First-principles data

Crystal & Case & Functional & Calculated band gap [eV] & observed \\
\hline
antifluorite dimagnesium germanide & ε_[001] = +2%, uniaxial & MN12-SX & 0.65 & unstrained Mg2Ge (Fm-3m): band gap 0.55 eV (polycrystal, thermal gap, extrapolated to 0 K) \\